{"formula": "In2AlN2As", "sg": "Imm2", "case": "(100) surface, 7.3 Å film", "xc": "DFT-r2SCAN", "mean distance to the nearest neighbour [Å]": 2.025, "distance between the film's outermost nuclei [Å]": 6.929, "shortest distance between two atoms [Å]": 1.779}
{"formula": "Sc2PBi", "sg": "R3m", "case": "(11-20) surface, 5.6 Å film", "xc": "DFT-r2SCAN", "mean distance to the nearest neighbour [Å]": 2.635, "distance between the film's outermost nuclei [Å]": 4.320, "shortest distance between two atoms [Å]": 2.507}
{"formula": "K2TlVSe4(001)", "sg": "I-42m", "case": "7.6 Å thick", "xc": "DFT-r2SCAN", "mean distance to the nearest neighbour [Å]": 2.595, "distance between the film's outermost nuclei [Å]": 6.812, "shortest distance between two atoms [Å]": 2.233}
{"formula": "MgPt2Al(100)", "sg": "I4/mmm", "case": "8.2 Å thick", "xc": "DFT-r2SCAN", "mean distance to the nearest neighbour [Å]": 2.616, "distance between the film's outermost nuclei [Å]": 6.715, "shortest distance between two atoms [Å]": 2.559}
{"formula": "NiAgCu2In2(11-20)", "sg": "P3m1", "case": "6.6 Å thick", "xc": "DFT-r2SCAN", "mean distance to the nearest neighbour [Å]": 2.561, "distance between the film's outermost nuclei [Å]": 5.053, "shortest distance between two atoms [Å]": 2.427}
{"formula": "CaNiAgGe", "sg": "P4/nmm", "case": "(100) surface, 5.9 Å film", "xc": "DFT-r2SCAN", "mean distance to the nearest neighbour [Å]": 2.555, "distance between the film's outermost nuclei [Å]": 5.125, "shortest distance between two atoms [Å]": 2.281}
{"formula": "La2AuZnSi2(11-20)", "sg": "P-6m2", "case": "6.4 Å thick", "xc": "DFT-r2SCAN", "mean distance to the nearest neighbour [Å]": 2.672, "distance between the film's outermost nuclei [Å]": 4.598, "shortest distance between two atoms [Å]": 2.387}
{"formula": "FeCoPd2(100)", "sg": "I4/mmm", "case": "5.6 Å thick", "xc": "DFT-PBEsol", "mean distance to the nearest neighbour [Å]": 2.568, "distance between the film's outermost nuclei [Å]": 3.791, "shortest distance between two atoms [Å]": 2.525}
{"formula": "Ta2Nb", "sg": "I4/mmm", "case": "(100) surface, 9.8 Å film", "xc": "DFT-r2SCAN", "mean distance to the nearest neighbour [Å]": 2.778, "distance between the film's outermost nuclei [Å]": 8.009, "shortest distance between two atoms [Å]": 2.731}
{"formula": "HgZnTe2(110)", "sg": "I-42d", "case": "8.9 Å thick", "xc": "DFT-HSE06", "mean distance to the nearest neighbour [Å]": 2.662, "distance between the film's outermost nuclei [Å]": 7.377, "shortest distance between two atoms [Å]": 2.595}
{"formula": "Ni6Zn2N", "case": "(111)-oriented film, ≈12-Å-thick layer with the outermost Ni substituted by Co, indices in the ordered crystal's lattice basis", "xc": "DFT-PBEsol", "mean distance to the nearest neighbour [Å]": 1.998, "height between the outermost atoms [Å]": 10.80, "distance from a replaced site to the nearest atom of the rest of the film [Å]": 1.813}
{"formula": "Mn2Ga5", "case": "(100)-oriented film, about 9 Å thick, with tin in place of the outermost gallium", "xc": "DFT-PBEsol", "mean distance to the nearest neighbour [Å]": 2.549, "height between the outermost atoms [Å]": 8.849, "distance from a replaced site to the nearest atom of the rest of the film [Å]": 2.696}
{"formula": "rock-salt ZrN", "sg": "Fm-3m", "case": "(001) surface, 20.5 Å film", "xc": "DFT-r2SCAN", "mean distance to the nearest neighbour [Å]": 2.256, "distance between the film's outermost nuclei [Å]": 18.44, "shortest distance between two atoms [Å]": 2.147}
{"formula": "α-Gd2S3(001)", "case": "15.1 Å thick", "xc": "DFT-PBEsol", "mean distance to the nearest neighbour [Å]": 2.683, "distance between the film's outermost nuclei [Å]": 13.49, "shortest distance between two atoms [Å]": 2.576}
{"formula": "ZnO(110)", "sg": "I4/m", "case": "5.8 Å thick", "xc": "DFT-HSE06", "mean distance to the nearest neighbour [Å]": 1.907, "distance between the film's outermost nuclei [Å]": 3.744, "shortest distance between two atoms [Å]": 1.890}
{"formula": "AuCoS2(10-10)", "sg": "R-3m", "case": "4.8 Å thick", "xc": "DFT-r2SCAN", "remark": "doubtful", "mean distance to the nearest neighbour [Å]": 2.238, "distance between the film's outermost nuclei [Å]": 4.722, "shortest distance between two atoms [Å]": 2.170}
{"formula": "NbRhSb(110)", "sg": "F-43m", "case": "6.5 Å thick", "xc": "DFT-r2SCAN", "mean distance to the nearest neighbour [Å]": 2.616, "distance between the film's outermost nuclei [Å]": 4.731, "shortest distance between two atoms [Å]": 2.541}
{"formula": "Ca2Mg2Cu(11-20)", "sg": "R-3m", "case": "7.8 Å thick", "xc": "DFT-r2SCAN", "mean distance to the nearest neighbour [Å]": 2.792, "distance between the film's outermost nuclei [Å]": 5.309, "shortest distance between two atoms [Å]": 2.648}
{"formula": "Sm2Mo2C3(110)", "sg": "C2/m", "case": "9.8 Å thick", "xc": "DFT-PBEsol", "mean distance to the nearest neighbour [Å]": 2.139, "distance between the film's outermost nuclei [Å]": 8.946, "shortest distance between two atoms [Å]": 1.916}
{"formula": "zircon-type PrCrO4(100)", "case": "10.8 Å thick", "xc": "DFT-PBEsol", "mean distance to the nearest neighbour [Å]": 1.799, "distance between the film's outermost nuclei [Å]": 9.729, "shortest distance between two atoms [Å]": 1.652}
{"formula": "HfNb4N5", "sg": "I4/m", "case": "(100) surface, 7.0 Å film", "xc": "DFT-r2SCAN", "mean distance to the nearest neighbour [Å]": 2.116, "distance between the film's outermost nuclei [Å]": 6.510, "shortest distance between two atoms [Å]": 2.048}
{"formula": "Nb5GaSn2", "sg": "C2/c", "case": "(100) surface, 10.6 Å film", "xc": "DFT-r2SCAN", "mean distance to the nearest neighbour [Å]": 2.698, "distance between the film's outermost nuclei [Å]": 9.162, "shortest distance between two atoms [Å]": 2.577}
{"formula": "MgGaAs", "sg": "C2", "case": "(100) surface, 11.1 Å film", "xc": "DFT-r2SCAN", "mean distance to the nearest neighbour [Å]": 2.526, "distance between the film's outermost nuclei [Å]": 10.10, "shortest distance between two atoms [Å]": 2.421}
{"formula": "V2CAs2", "sg": "R-3m", "case": "2D slab, 1-layer slab", "xc": "r²SCAN+D3(BJ)", "mean distance to the nearest neighbour [Å]": 2.252, "height between the outermost atoms [Å]": 6.049, "lattice constant a [Å]": 2.967}
{"formula": "BaCuO2(10-10)", "sg": "P3121", "case": "16.3 Å thick", "xc": "DFT-r2SCAN", "mean distance to the nearest neighbour [Å]": 2.032, "distance between the film's outermost nuclei [Å]": 15.87, "shortest distance between two atoms [Å]": 1.778}
{"formula": "Sr2Au(001)", "sg": "Pnnm", "case": "4.5 Å thick", "xc": "DFT-r2SCAN", "mean distance to the nearest neighbour [Å]": 3.015, "distance between the film's outermost nuclei [Å]": 2.101, "shortest distance between two atoms [Å]": 3.015}
{"formula": "Pd2AuBi(110)", "sg": "Fm-3m", "case": "9.3 Å thick", "xc": "DFT-r2SCAN", "mean distance to the nearest neighbour [Å]": 2.798, "distance between the film's outermost nuclei [Å]": 7.543, "shortest distance between two atoms [Å]": 2.774}
{"formula": "BaLaSi2", "sg": "Cmcm", "case": "(100) surface, 4.6 Å film", "xc": "DFT-r2SCAN", "mean distance to the nearest neighbour [Å]": 2.792, "distance between the film's outermost nuclei [Å]": 4.123, "shortest distance between two atoms [Å]": 2.435}
{"formula": "BaCdOS", "case": "(11-20)-oriented film, ≈8-Å-thick layer with the outermost Ba substituted by Ca, indices in the ordered crystal's lattice basis", "xc": "DFT-PBEsol", "mean distance to the nearest neighbour [Å]": 2.237, "height between the outermost atoms [Å]": 6.252, "distance from a replaced site to the nearest atom of the rest of the film [Å]": 2.121}
{"formula": "Ge2Sb4STe7", "sg": "Pm", "case": "2D slab, 1-layer slab", "xc": "r²SCAN+rVV10", "mean distance to the nearest neighbour [Å]": 2.876, "height between the outermost atoms [Å]": 11.18, "lattice constant a [Å]": 4.171, "lattice constant b [Å]": 7.213}
{"formula": "Ir5Rh4(001)", "sg": "Immm", "case": "11.4 Å thick", "xc": "DFT-r2SCAN", "mean distance to the nearest neighbour [Å]": 2.652, "distance between the film's outermost nuclei [Å]": 9.406, "shortest distance between two atoms [Å]": 2.626}
{"formula": "HfZr2N(11-20)", "sg": "R-3m", "case": "9.6 Å thick", "xc": "DFT-r2SCAN", "mean distance to the nearest neighbour [Å]": 2.409, "distance between the film's outermost nuclei [Å]": 8.043, "shortest distance between two atoms [Å]": 2.078}